Formula; Space group; System; Theory; Remark; Result
Co3PtNi4Si4; #6; -; vdW-DF; doubtful; density of states within about 0.4 eV of the Fermi energy 0.619 states/eV per atom
Zr2Sn2SSe7; Cm; -4.5% biaxial strain in the (100) plane, other dimensions held; DFT-LDA; -; density of states within about 0.4 eV of the Fermi energy 0.241 states/eV per atom
C14 Laves phase CaLi2; -; -; GGA-PBE; -; density of states within about 0.4 eV of the Fermi energy 0.711 states/eV per atom
Pt8Al2Te; #123; in the unit cell of Pt8In2Te; GGA-PBEsol; -; density of states within about 0.4 eV of the Fermi energy 0.488 states/eV per atom
TaWMo2Se8; Pmm2; +2.25% shear strain between [100] and [001]; PW91; doubtful; density of states within about 0.4 eV of the Fermi energy 0.275 states/eV per atom
Al3B5Sb8; #6; -; DFT-LDA; -; density of states within about 0.4 eV of the Fermi energy 0.242 states/eV per atom
Hf3Ti2Ga3; #193; biaxially strained by +1.2% in the (0001) plane; r²SCAN; doubtful: the average over energy may be far from the value at the Fermi level itself, and can even change the other way; density of states within about 0.4 eV of the Fermi energy 0.816 states/eV per atom
InBN2; #8; under 12 GPa; DFT-LDA; -; density of states within about 0.4 eV of the Fermi energy 0.084 states/eV per atom
W2Re2SeTe7; #6; -; DFT-LDA; -; density of states within about 0.4 eV of the Fermi energy 0.405 states/eV per atom
Ti2WMoS8; #156; -; GGA-PBE; -; density of states within about 0.4 eV of the Fermi energy 0.192 states/eV per atom
Sn2Ge3C7; #156; -; rSCAN; -; density of states within about 0.4 eV of the Fermi energy 0.117 states/eV per atom
Sn3Pb3C4Ge2; P3m1; -; r2SCAN+rVV10; doubtful: the average over energy may be far from the value at the Fermi level itself, and can even change the other way; density of states within about 0.4 eV of the Fermi energy 0.185 states/eV per atom
TiVGa5; #26; biaxially strained by +2% in the (010) plane; r²SCAN; -; "density of states within about 0.4 eV of the Fermi energy 0.448 states/eV per atom; strain energy Es 10.06 meV atom⁻¹; avg. in-plane stress (+ = tension) 4.928 GPa"
RhCoAs; Pnma; -; r²SCAN; -; "density of states within about 0.4 eV of the Fermi energy 0.618 states/eV per atom; degree of spin polarisation around EF -48.31 %; maximum spin magnetic moment on a single atom 0.857 μ_B"
Hf4S2Se3Te3; #156; uniaxially strained by -2% along [1-100]; PBE+D3(BJ); -; "density of states within about 0.4 eV of the Fermi energy 0.213 states/eV per atom; strain energy Es 2.897 meV atom⁻¹; uniaxial stress (+ tensile, − compressive) -1.786 GPa"
MnFe4B2P; I4/mcm; -4.5% biaxial strain in the (100) plane; MS2; -; "density of states within about 0.4 eV of the Fermi energy 0.621 states/eV per atom; degree of spin polarisation around EF -17.07 %; maximum spin magnetic moment on a single atom 2.180 μ_B"
ordered CoGe0.25Si0.75; #4; under 5 GPa; GGA-PBE; -; density of states within about 0.4 eV of the Fermi energy 0.375 states/eV per atom
NbTi3Si8; #25; -; GGA-PBEsol; doubtful: the average over energy may be far from the value at the Fermi level itself, and can even change the other way; density of states within about 0.4 eV of the Fermi energy 0.330 states/eV per atom
mawbyite (H2PbFe2As2O10); -; biaxially strained by -3% in the (100) plane; WC; -; "density of states within about 0.4 eV of the Fermi energy 0.300 states/eV per atom; degree of spin polarisation around EF -22.83 %; maximum spin magnetic moment on a single atom 3.589 μ_B"
orthorhombic molybdenum hemicarbide; -; -; r²SCAN; -; density of states within about 0.4 eV of the Fermi energy 0.543 states/eV per atom
Chevrel phase Mo6CaS8; -; uniaxially strained by +1.6% along [0001], zero transverse strain; GGA-PBEsol; doubtful; density of states within about 0.4 eV of the Fermi energy 0.461 states/eV per atom
AuCu2Bi3; P-3m1; on the lattice of AuCu2Sn3; LAK; -; density of states within about 0.4 eV of the Fermi energy 0.392 states/eV per atom
W2Mo2SeTe7; Pm; +2.25% shear strain between [010] and [001]; r2SCAN+rVV10; -; "density of states within about 0.4 eV of the Fermi energy 0.247 states/eV per atom; strain energy Es 0.835 meV atom⁻¹; σ_shear 0.458 GPa"
RuAl2B6; #166; R-3m-ordered, unlike-pair fraction 67%; GGA-PBE; -; density of states within about 0.4 eV of the Fermi energy 0.407 states/eV per atom